Compound, Space group, Case, Functional, Remark, me* [m_0]
C₄H₆N₂O₄, "P1̄, triclinic", at 3 GPa, r2SCAN+D3(BJ)-ATM, doubtful, 3.95
Gd₂CN₂O₂, "P3̄m1, trigonal", +0.75% biaxial strain in the (0001) plane, DFT (r2SCAN), doubtful, 3.48